* gaseous Pt(CO)2(thf), name: dicarbonyl(tetrahydrofuran)platinum: binary-encounter-Bethe (BEB) theory on G0W0 levels//ωB97X-D3(BJ) (remark: not checked against measurements) Maxwellian electron-impact ionization rate coefficient at T$_{e}$ = 2 eV 9.5e-16 m³/s, Maxwellian electron-impact ionization rate coefficient at T$_{e}$ = 3 eV 6.4e-15 m³/s, Maxwellian electron-impact ionization rate coefficient at T$_{e}$ = 5 eV 3.7e-14 m³/s, Maxwellian electron-impact ionization rate coefficient at T$_{e}$ = 10 eV 1.8e-13 m³/s
* amorphous Ga-Zn oxide (Ga:Zn = 1:1), O atom (bonded to 1 Ga and 2 Zn; 3.41 Å from the defect) at interstitial H (charge +1; as a hydroxyl; nearest metals Zn at 2.2 Å, Zn at 2.5 Å, Ga at 2.7 Å, Zn at 2.7 Å and Ga at 2.8 Å): HSE06 on r2SCAN geometries (remark: such values missed their lab check; a learned potential made the glass; includes a lasting rearrangement of the glass) C_Q(¹⁷O) 4.73 MHz
* In-Ga-Zn oxide (amorphous, 1:3:6 metal atomic ratio), 84 O atoms, defect-free, quenched sample 7: LAK on r2SCAN geometries (remark: such values missed their lab check; a learned potential made the glass) mean absolute ¹⁷O quadrupolar coupling constant C_Q over all sites 3.59 MHz, mean absolute ¹⁷O C_Q of the 48 OM3 sites (M = metal) 4.49 MHz, mean absolute ¹⁷O C_Q of the 35 OM4 sites (M = metal) 2.36 MHz
* zinc-blende CdTe [F-43m], interstitial H, net spin 1 μB at charge 0 and 0 μB at charge -1: DFT-r2SCAN (remark: one charge is never the lowest (negative U); one vibration describes it poorly; from an extrapolated curve; such values missed their lab check) electron–phonon coupling strength (Huang–Rhys factor) in charge state 0, from the geometry of charge state -1 46, electron–phonon coupling strength (Huang–Rhys factor) in charge state -1, from the geometry of charge state 0 120
* aniline adsorbed on hydroxylated MgO(111), with 13.1 bridging OH per nm², coverage 1.09 per nm², intact: r2SCAN+rVV10 shortest donor-H-to-acceptor distance in N-H···O hydrogen bonds from the adsorbate 2.11 Å, maximum change in N–H bond length upon adsorption 0.015 Å
* W_ad on Si/W-terminated C11b-WSi$_{2}$(110), ideal cut: RPBE + transition-state theory with r2SCAN vibrations (remark: the same calculation in r2SCAN missed its lab check on pure metals' adatoms; its lowest form is W on Si's site plus Si adatom; this ideal face wouldn't be stable in equilibrium; may not be converged with the cell's size) log10 of the surface diffusion coefficient for mass transport times layer thickness, δD_s in cm³/s, at 100 °C along [$\bar{1}$10] for the stoichiometric crystal -59.8, log10 of the surface diffusion coefficient for mass transport times layer thickness, δD_s in cm³/s, at 300 °C along [$\bar{1}$10] for the stoichiometric crystal -42.3, log10 of the surface diffusion coefficient for mass transport times layer thickness, δD_s in cm³/s, at 400 °C along [$\bar{1}$10] for the stoichiometric crystal -37.4
* gas-phase formation of TiI4 and HF from TiFI3 and HI by protonolysis: CCSD(T)//ωB97X-D3(BJ) (remark: the same calculation in ωB97M-V missed its lab check on activation energies; its basis overbinds saddles with such heavy atoms, so the barrier is probably too low) singlet TS enthalpy relative to isolated reactants (T = 298 K) 60.8 kJ mol⁻¹
* silicon (001) (clean, 2x1 reconstruction), band of the Ge-B stretch of BH2 bonded to two Ge (the lower in wavenumber of 2 such; one mode per cell) at the reacting site after the step BH3(g) → BH2* + H* (at the two atoms of one dimer (bare Ge and bare Ge)), 2.4 nm² cell: r2SCAN+rVV10 (remark: the product may have lower forms) d$_{avg}$ of the bonds involved in the stretching mode 2.217 Å, axial component of the bond's Cartesian interatomic force constant 3.0 eV/Å²
* a-GaZnO (Ga:Zn = 5:1), O atom (bonded to 3 Ga; 1.63 Å from the defect) at an O vacancy holding two H (charge +2; as one H on metal and a hydroxyl; the missing O was bonded to 3 Ga; nearest metals Ga at 1.6 Å, Ga at 2.6 Å, Ga at 3.0 Å, Ga at 3.3 Å and Ga at 3.3 Å): DFT-r2SCAN (remark: such values missed their lab check; a learned potential made the glass) C_Q(¹⁷O) 3.20 MHz, electric field gradient asymmetry parameter 0.78
* Ni_i in amorphous AlN, mean over cells' lowest sites: DD-PBE0 on r2SCAN geometries (remark: not checked against measurements; a learned potential made the glass) E(2+/1+) - E$_{VBM}$ 1.12 eV, E(1+/0) - E$_{VBM}$ 2.24 eV
* bixbyite In$_{2}$O$_{3}$ [Ia$\bar{3}$, #206], molybdenum substitutional on indium paired with a gallium substitutional on indium (MoIn–GaIn), charge +1, spin 1, on the In site with 6 O at a mean 2.18 Å and the In site with 6 O at a mean 2.19 Å, about C1 symmetry, nucleus: In with 6 O at 2.13 to 2.26 Å, 3.38 Å from the atom with the most spin: DFT-HSE06 indium-115 quadrupole coupling constant eQV_zz/h 127 MHz, asymmetry parameter η 0.77, spin-up minus spin-down electron count in the atom's Voronoi cell 0.009 electrons, l = 0 projected spin population in the atom's PAW sphere 0.008 electrons, p-orbital spin population in the atom's PAW sphere 0.003 electrons
* amorphous In-Ga-Zn oxide (In:Ga:Zn = 2:1:2), In atom (with a share of the trapped electrons; neighbours O at 2.12, 2.22 and 2.29 Å; nearest metal Ga at 2.73 Å; 1.62 Å from the defect) at an O vacancy holding one H (charge -1; as H on metal; the missing O was bonded to 2 In and 1 Ga; nearest metals Ga at 1.6 Å, In at 1.6 Å, In at 2.8 Å, Ga at 3.2 Å and Zn at 3.5 Å): DFT-r2SCAN (remark: not checked against measurements; a learned potential made the glass; it may ionize in a larger cell; metals trap two of the electrons, and in HSE06 such forms are almost never as stable as charge +1; without the cell's charged background, about 0.2 eV higher per unit of positive charge; with the core hole its sign may differ) initial-state contribution to the In 1s binding energy shift from the average over In atoms in the defect-free film 0.26 eV, defect-induced initial-state shift in the In 1s binding energy of the same atom -0.05 eV
* otherwise bare Si$_{0.5}$Ge$_{0.5}$(001)-2×1 surface, biaxially strained by −2.0% to match the in-plane lattice of Si, reaction Al(CH3)2* → AlCH3* + CH3* (decomposition of an adsorbed fragment; the group's CH3 moves to a surface Si atom that is three or more bonds from its site, and its Al atom bonds to a surface Si atom that is two bonds from its site) at the two atoms of one dimer (Si-Al(CH3)2 and Si-CH3), 2.36 nm² cell: transition-state theory on RPBE//r2SCAN+rVV10 (remark: r2SCAN+rVV10 missed its lab check on barriers; a state with two lone dangling bonds may have a lower, spin-polarized form; one random arrangement of the alloy; the surface rearranged as it relaxed) log10 of the rate constant in s⁻¹ from the start of the path at 400 °C 7.9, log10 of the rate constant in s⁻¹ from the start of the path at 600 °C 8.9, log10 of the rate constant in s⁻¹ from the start of the path at 800 °C 9.6, log10 of the rate constant in s⁻¹ from the start of the path at 1000 °C 10.0
* threefold-coordinated Ge atom with one dangling bond and three Ge neighbours, near the interface between HfO$_{2}$ and Ge(001), 0.6 Å into the Ge from interface 1, the upper (001) face of Ge against HfO2, total charge 0, reaction: Ge-H → H in one of that atom's back bonds: DFT-r2SCAN (remark: one path at one site in one model; the bonds that change differ from those named; the reactants have a lower arrangement; not checked against measurements) activation barrier in the forward direction 0.34 eV, energy of reaction (final minus initial state) 0.22 eV
* anatase (TiO$_{2}$), calcium substitutional on titanium (CaTi): DFT-r2SCAN Q$_{Bader}$(Ca), q = 0 1.58 e
* Ti$_{5}$Si$_{3}$ [P6$_{3}$/mcm, #193], interstitial chlorine atom (Cl$_\text{i}$), under 1 bar each of HCl and H2, if no compound forms: RPBE on rescaled r2SCAN geometries (remark: not checked against measurements) base-10 logarithm of the solid solubility of chlorine at 100 °C in atoms per matrix atom -4.5, base-10 logarithm of the solid solubility of chlorine at 400 °C in atoms per matrix atom -5.2, base-10 logarithm of the solid solubility of chlorine at 800 °C in atoms per matrix atom -5.5
* hydroxylated β-Ga2O3(010), with 5.8 terminal OH and 5.8 bridging OH per nm², C atom (in C2H6GaO; bonded to 2 H, C and Ga) of the adsorbed product of the step O-GaEt2* + H2O → O-GaEt(OH)* + C2H6 (earlier: GaEt3 binds at O-H and loses Et as C2H6), coverage 0.73 per nm²: r2SCAN ΔSCF on r2SCAN+rVV10 geometries (remark: not checked against measurements; the product may have lower forms) ΔBE(C 1s) relative to C bonded to 2 H, C and Ga in gaseous GaEt3 -0.07 eV, initial-state contribution to the C 1s core-level shift relative to C bonded to 2 H, C and Ga in gas-phase GaEt3 0.79 eV, final-state (screening) part of the C 1s shift (relative to C bonded to 2 H, C and Ga in gaseous GaEt3) -0.86 eV
* In-Ga-Zn oxide (amorphous, 3:1:2 metal atomic ratio), Zn atom (bonded to 4 O; 3.55 Å from the defect) at an O vacancy holding two H (charge 0; as two H on metals; the missing O was bonded to 4 In; nearest metals In at 2.1 Å, In at 2.2 Å, In at 2.5 Å, In at 2.5 Å and Ga at 3.6 Å): DFT-r2SCAN (remark: such values missed their lab check; a learned potential made the glass) electric quadrupole interaction constant C_Q(⁶⁷Zn) -11.7 MHz, electric field gradient asymmetry parameter 0.64
* gaseous Zr(NMe2)(OH)3, name: (dimethylamido)trihydroxozirconium: G0W0@ωB97X-D3(BJ)//ωB97X-D3(BJ) (remark: not checked against measurements) ionisation energy of occupied level 13, counted from the highest, degenerate levels grouped 16.1 eV, ionisation energy of occupied level 14, counted from the highest, degenerate levels grouped 16.5 eV, ionisation energy of occupied level 15, counted from the highest, degenerate levels grouped 19.7 eV, ionisation energy of occupied level 16, counted from the highest, degenerate levels grouped 22.7 eV, ionisation energy of occupied level 17, counted from the highest, degenerate levels grouped 26.9 eV, ionisation energy of occupied level 18, counted from the highest, degenerate levels grouped 29.6 eV
* Ru(0001), with a quarter layer of O in hcp hollows (2×2), Si atom (in CH3ClSi; bonded to C and Cl, and to O and Ru of the surface) of reacted SiMeCl3 (split into CH3ClSi (on O and Ru) and 2 × Cl (on Ru)), coverage 0.99 per nm²: r2SCAN on r2SCAN+rVV10 geometries (remark: other products may be lower) ground-state QTAIM charge of Si 2.27 e, QTAIM charge of Si in the presence of the core hole, including the hole's charge 1.57 e, change in adsorbate Bader electron population from the ground state to the core-hole state (overestimates electron transfer) 1.21
* amorphous InGaZnO4 with 6.9 OH per nm², band of the antisymmetric deformation of SiH3 bonded to O (the lower in wavenumber of 2 such; one mode per cell) at the reacting site before the step O-SiH3* + H2O → O-SiH2(OH)* + H2 (earlier: SiH3(NiPr2) binds at O-H and loses NiPr2 as HNiPr2), 1.2 nm² cell: r2SCAN+rVV10 (remark: not checked against measurements; one small patch, and a learned potential made the glass) IR intensity per cell with the field normal to the surface 1.7 km/mol
* a-InGaO (In:Ga = 1:5), O atom (bonded to 1 In and 3 Ga; 3.20 Å from the defect) at interstitial H (charge +1; as a hydroxyl; nearest metals Ga at 2.5 Å, In at 2.6 Å, Ga at 2.6 Å, Ga at 2.7 Å and In at 2.8 Å): LAK on r2SCAN geometries (remark: such values missed their lab check; a learned potential made the glass) C_Q(¹⁷O) 4.99 MHz
* aqueous conversion of [TeO(HO2)(OH)2]⁻ (seesaw, singlet, ligand bound by 1 O, protonated at O) to [TeO2(HO2)]⁻ (trigonal pyramidal, singlet, ligand bound by 1 O, protonated at O), balanced by liquid water; ligand, in any protonation state: peroxide: ωB97M-V/SMD//B3LYP-D4 with no outer waters (remark: not checked against measurements) standard Gibbs energy change at 25 °C 8.6 kJ mol⁻¹
* IrAl [Pm$\bar{3}$m, #221], tantalum diffusion via vacancies, on Ir's site, paired with a vacancy of Ir: RPBE on r2SCAN geometries (remark: not checked against measurements) solute–vacancy binding energy (positive = attractive) 0.05 eV
* beta-Si$_{3}$N$_{4}$ [P6$_{3}$/m, #176], iron substitutional on silicon (FeSi), in its lowest form at each charge: DFT-HSE06 (remark: the spin is unsure; the supercell may bias an open shell's anisotropy; not checked against measurements) formation energy change ΔE$_{form}$ of the defect in charge state 0 for a -1.5% hydrostatic change in cell volume 180 meV, formation energy change ΔE$_{form}$ of the defect in charge state 0 for a +1.5% hydrostatic change in cell volume -180 meV, ΔE$_{form}$ (-2% biaxial strain, (001) plane, q = 0) 403 meV, ΔE$_{form}$ (+2% biaxial strain, (001) plane, q = 0) -468 meV, strain-induced shift in formation energy for the lowest-energy defect orientation, uniaxial stress along [100], -1% strain, q = 0 26 meV, strain-induced shift in formation energy for the lowest-energy defect orientation, uniaxial stress along [100], +1% strain, q = 0 -94 meV
* α-Al$_{2}$O$_{3}$, nitrogen substitutional on oxygen paired with a germanium substitutional on aluminum (NO–GeAl), in its lowest form at each charge: DFT-HSE06 (remark: not checked against measurements) relaxation volume of the defect with charge 0 3.3 Å^3, dE_f/dε for biaxial strain in the (001) plane, tension positive, q = 0 -94 meV/%, minimum ∂E$_{form}$/∂ε over orientations, uniaxial tension along [100] with lateral relaxation, charge state 0 -42 meV/%, highest slope of formation energy vs. tensile strain among defect orientations, uniaxial stress along [100], charge 0 -22 meV/%
* clean Ge(100)-p(2×2) buckled-dimer surface after addition of 1.6 HCl per nm², recoil ejection of Cl from the surface, kick along the outward normal to the Cl atom, which has 1 Cl-Ge bond to the surface and is outermost, 1.28 nm² cell at 0 K: r2SCAN molecular dynamics (remark: not checked against measurements) estimated outward translational energy of the desorbed Cl atom after a recoil of 4.036 eV 0.11 eV, estimated outward translational energy of the desorbed Cl atom after a recoil of 5.393 eV 1.58 eV
* gaseous SrH, name: strontium monohydride: binary-encounter-Bethe (BEB) theory on G0W0 levels//ωB97X-D3(BJ) (remark: not checked against measurements) Maxwellian electron-impact ionization rate coefficient at T$_{e}$ = 2 eV 4.3e-15 m³/s, Maxwellian electron-impact ionization rate coefficient at T$_{e}$ = 3 eV 1.5e-14 m³/s, Maxwellian electron-impact ionization rate coefficient at T$_{e}$ = 5 eV 4.4e-14 m³/s, Maxwellian electron-impact ionization rate coefficient at T$_{e}$ = 10 eV 1.1e-13 m³/s
* atomic H adsorbed on Rh(211) precovered with 1.7 (MeCp) per nm², 1.78 nm² cell: RPBE//rev-vdW-DF2 (remark: the same calculation in rev-vdW-DF2 missed its lab check on clean surfaces; the layer has a lower arrangement that the search missed; the clean surface's cell may differ in width) ΔΔE_ads vs. clean surface (positive = weaker binding) -0.08 eV
* a-InZnO (In:Zn = 5:1), In atom (bonded to 5 O; 3.63 Å from the defect) at interstitial H (charge -1; as H on metal; nearest metals In at 1.9 Å, In at 1.9 Å, In at 3.1 Å, In at 3.3 Å and Zn at 3.4 Å): DFT-r2SCAN (remark: such values missed their lab check, which had only other elements; a learned potential made the glass; usually not the lowest form at this charge) ¹¹⁵In quadrupole coupling C_Q (eQV_zz/h) 216 MHz, electric field gradient asymmetry parameter 0.35
* extra oxygen atom in an interstitial position near the (001) Si/SiO$_{2}$ boundary (atomistic model 3), 0.1 Å into the Si from interface 1, bonded to 2 Si at charge 0, bonded to 2 Si at charge -2: DFT-HSE06 (remark: one site in one model) net spin moment of the cell at charge 0 0.00 μ_B, length of the shortest bond formed by the O atom, with Si, charge state 0 1.615 Å, IAO charge of the O atom, charge state 0 -0.90 e
* In-Ga-Zn oxide (amorphous, 2:1:3 metal atomic ratio), O atom (bonded to 1 In and 3 Zn; 3.53 Å from the defect) at interstitial H (charge +1; as a hydroxyl; nearest metals Zn at 2.2 Å, Zn at 2.4 Å, Zn at 2.4 Å, Zn at 2.5 Å and Zn at 3.2 Å): LAK on r2SCAN geometries (remark: such values missed their lab check; a learned potential made the glass; includes a lasting rearrangement of the glass) C_Q(¹⁷O) -1.56 MHz